Computed values

formula; space group; theory; result
Ga2 I8 Pd1; C2/m; r²SCAN+rVV10; "shortest Ga–I bond length 2.49 Å; shortest Pd–I bond length 2.64 Å"
Al1 Mg6 Sn1; Amm2; DFT-r2SCAN; "unscreened free-carrier plasma energy ħω_p 6.30 eV; smallest principal Drude plasma energy ħω_p 6.04 eV; position of the lowest plasmon resonance 12.17 eV; localised surface plasmon Q factor (−ε_1/ε_2) for 633 nm light 1.7; solar absorptance α_s (opaque) 15 %; fraction of daylight transmitted by a 10-nm-thick film 16 %"
Ag1 F6 Li2 Sc1; R3; DFT-r2SCAN; "distance to the convex hull 38 meV atom⁻¹; crystal binding energy relative to isolated atoms 4.71 eV per atom; crystallographic density D_x 3.95 g/cm^3"
Ba3 N3 O4 U2; Immm; DFT-r2SCAN; density of states at the Fermi energy including spin-orbit interaction 0.92 per eV per atom
Mg1 O9 Os2 Sr3; P-3m1; r²SCAN shifted to the HSE06 gap; "n(0) 2.45; high-frequency dielectric constant 5.99; index of refraction n for 589 nm light 2.79; static electronic birefringence 0.058; Δn at 589 nm 0.098; E_onset (direct absorption, α = 1/μm) 2.64 eV"
C15H12ClNO2; C2; r²SCAN+rVV10 shifted to the HSE06 gap; "n_b(589 nm) 1.71; principal refractive index at 589 nm (42° from a) 1.83; refractive index n for 589 nm light polarised at 25° to the c axis 1.89"
Ni5Ga2Ge; I4/mmm; DFT-r2SCAN; "L* value 81; CIELAB a* (+ red, − green) 0.00; b* value 11; CIELAB chroma 11"
Al1 Co1 Fe1 O4; P4_1; r²SCAN+U; "electron density-of-states effective mass 15 m₀; effective DOS N_c (T = 300 K) 1.5e+21 cm^-3; energy offset of the next same-spin conduction band 0.00 eV; energy offset to the CBM of the other spin channel 1.00 eV; effective hole mass 1.8 m₀; valence band DOS mass 1.2 m₀"
ScZrFeRu; F-43m; DFT-r2SCAN; "unscreened free-carrier plasma energy ħω_p 5.29 eV; position of the lowest plasmon resonance 12.19 eV; solar absorptance α_s (opaque) 46 %; fraction of daylight transmitted by a 10-nm-thick film 22 %; mean imaginary part of the interband dielectric function from 800 to 2500 nm 16"
Bi2 K3 S6 Y1; C2/m; r²SCAN shifted to the HSE06 gap + spin-orbit coupling; "RI (λ = 589 nm, ⊥ ab plane) 2.68; refractive index for 589 nm light polarised parallel to the a-axis 3.11; n_b(589 nm) 3.11"
Ba1 Bi3 Pd5; Cmcm; DFT-r2SCAN; "Bi 6p orbital occupancy per atom 3.5; Bi 6p-band center vs. E_F (occupied states) -3.38 eV"
Co1 Cu1 Sc2; P4/mmm; DFT-r2SCAN; "width of the energy range where the principal components of Re ε differ in sign 0.00 eV; mean imaginary part of the interband dielectric function from 800 to 2500 nm 15"
H7 Na3 Os1; P4_2/mnm; DFT-r2SCAN; "shear modulus 19.3 GPa; Young's modulus 48.0 GPa; Poisson coefficient 0.25; crystallographic density D_x 3.73 g/cm^3; bulk modulus −V(∂P/∂V) 31.6 GPa; universal anisotropy factor A_U 0.26"
Co1 Ga3 Ge2 Y3; P-62m; DFT-r2SCAN; ρλ figure of merit along the worst transport axis 35.1 ×10⁻¹⁶ Ω m²
In1 Ir1 La4; F-43m; DFT-r2SCAN; bulk elastic modulus 53 GPa
NiCO4; P21; r²SCAN+U; "elastic tensor component C11 149 GPa; elastic tensor component C12 40.8 GPa; elastic tensor component C13 53.1 GPa; elastic tensor component C22 96.4 GPa; elastic tensor component C23 47.8 GPa; elastic tensor component C33 196 GPa"
Ca3Ge2P4; P21/c; DFT-r2SCAN; conduction-band effective mass 0.61 m₀
Ir3 Ni5; Cmmm; DFT-r2SCAN; mean atomic volume 12 Å3/atom
BaCl2·H2O; Pnma; r²SCAN + spin-orbit coupling; "spin splitting ΔE_VB 0.00 meV; linear-in-k valence-band spin-splitting parameter 0.00 eV Å; magnitude of the conduction-band spin splitting 0.00 meV; CB spin-splitting coefficient α 0.00 eV Å"
Cs4CuSb2Cl12; C2/m; r²SCAN+rVV10; "shortest Cu–Cl bond length 2.32 Å; shortest Sb–Cl bond length 2.47 Å; shortest Cs–Cl bond length 3.57 Å"
Am4 Mn3 Ni1 O12; P-1; r²SCAN+U; "shortest Mn–O bond length 1.90 Å; shortest Ni–O bond length 2.03 Å; shortest Am–O bond length 2.34 Å"
C8H8EuNO9; P-1; r²SCAN+rVV10 shifted to the HSE06 gap; "n(0) 1.72; high-frequency dielectric constant 2.96; index of refraction n for 589 nm light 1.78; static electronic birefringence 0.302; Δn at 589 nm 0.347; E_onset (direct absorption, α = 1/μm) 2.72 eV"
Ba1 Mg5 Sn2; Immm; DFT-r2SCAN; "elastic tensor component C11 79.9 GPa; elastic tensor component C12 15.8 GPa; elastic tensor component C13 20.2 GPa; elastic tensor component C22 85.5 GPa; elastic tensor component C23 15.7 GPa; elastic tensor component C33 87.4 GPa"
Ca1 La1 Mn1 O6 Sn1; P1; r²SCAN+U; "effective hole mass 8° away from the [110] direction 0.60 m₀; m_h at 14° to the (001) plane normal 2.3 m₀; effective hole mass 15° away from the [1−10] direction 2.5 m₀"
Fe3Ir; P63/mmc; DFT-r2SCAN; "average volume of iron atoms by Bader partitioning 10.6 Å3; average volume of iridium atoms by Bader partitioning 18.4 Å3"
La2 N4 W1; Fddd; DFT-r2SCAN; conduction-band effective mass 0.46 m₀
Ba2 O7 V2; P-1; DFT-r2SCAN; "elastic tensor component C11 87.3 GPa; elastic tensor component C12 11.9 GPa; elastic tensor component C13 31.3 GPa; elastic tensor component C22 87.8 GPa; elastic tensor component C23 31.8 GPa; elastic tensor component C33 123 GPa"
Ru4 Sc1 Y3; P4/mmm; DFT-r2SCAN; "Y 4d orbital occupancy per atom 2.1; Y 4d-band center vs. E_F (occupied states) -1.83 eV; Sc 3d orbital occupancy per atom 1.7; Sc 3d-band center vs. E_F (occupied states) -1.67 eV; Ru 4d orbital occupancy per atom 7.5; Ru 4d-band center vs. E_F (occupied states) -1.45 eV"
NaVOF4·H2O; Pna2_1; DFT-r2SCAN; "Pugh ratio (K/G) 1.91; v_l 3.62 km s⁻¹; shear wave velocity 2.01 km s⁻¹; v_m 2.24 km s⁻¹; θ_D 296 K; minimum lattice thermal conductivity κ_min 0.84 W/m-K"
As1 Sb1 Sr1; Pm; r²SCAN+rVV10; "shortest Sb–As bond length 2.70 Å; shortest Sr–As bond length 3.26 Å; shortest Sr–Sb bond length 3.28 Å"
C25H30Cl2FeN6O8; P1; r²SCAN+rVV10 shifted to the HSE06 gap; "E_onset (direct absorption, α = 1/μm) 3.75 eV; calculated E_onset − E_g 0.08 eV; E_onset (direct absorption, α = 10/μm) 3.76 eV; α_dir(589 nm) 0.00 per μm; ideal PCE at 0.5 μm absorber thickness (direct transitions only) 0.4 %"
CaMn6As4; P-6m2; DFT-r2SCAN; "average volume of calcium atoms by Bader partitioning 13.3 Å3; average volume of manganese atoms by Bader partitioning 13.3 Å3; average volume of arsenic atoms by Bader partitioning 24.3 Å3"